Calculated properties

Q: What does DFT-HSE06 give for the (011) surface of K2B12F12 (C2/c) (ending in F (out of B2F) over half a plane of F, F (out of 3 F), B, B, BF, F, 2 F (out of 3 F), half a plane of F, 2 B (out of B2F) and BF, from the bulk band edges)?
A: The ionization potential (IP) is 8.18 eV.

Q: What does DFT-r2SCAN give for the (10-10) facet of 6H-perovskite Ba<sub>3</sub>CaO<sub>9</sub>Ru<sub>2</sub> (top layer 2 Ba (out of Ba<sub>2</sub>Ru<sub>2</sub>), then 2 O, 2 O, 2 Ru (out of Ba<sub>2</sub>Ru<sub>2</sub>) and 4 O)?
A: The m<sub>loc</sub> of the uppermost Ru sites is 1.32 μ_B.

Q: What does r2SCAN+rVV10 with HSE06 band edges give for the Pt self-interstitial in antifluorite Cl<sub>6</sub>K<sub>2</sub>Pt (Fm-3m) (remark: further charges may be stable)?
A: The (0/1−) charge transition level above the VBM is 2.37 eV and the (0/1−) charge transition level below the CBM is 0.70 eV.

Q: What does r2SCAN+rVV10 give for K2Hg2PtCl8 (C2/m)?
A: The mean atomic volume is 25.9 Å³ per atom.

Task: estimate the r2SCAN on a learned potential's paths result for Y migration by the vacancy mechanism in Y7ScO12 (C2/c) (charge: 3, path: the easiest).
Answer: diffusion barrier along a path using only the mobile ion's own lattice sites 2.50 eV

Q: What does DFT-r2SCAN give for the (001) facet of Ag<sub>2</sub>F<sub>6</sub>Pd (P4<sub>2</sub>/mnm) (top layer Ag, then 2 F)?
A: The γ<sub>surf</sub> is 0.37 J/m².

Task: estimate the DFT-r2SCAN result for the (001) surface of Pd(SeO3)2 (P21/c) (ending in O over Se).
Answer: displacement of surface oxygen atoms away from the middle of the slab -0.14 Å

Task: estimate the DFT-r2SCAN result for the (100) facet of HfO<sub>7</sub>V<sub>2</sub> (Pa-3) (top layer O, then V).
Answer: occupied surface-state energy relative to the VBM 0.52 eV and azimuthally averaged tensile surface stress 0.4 N/m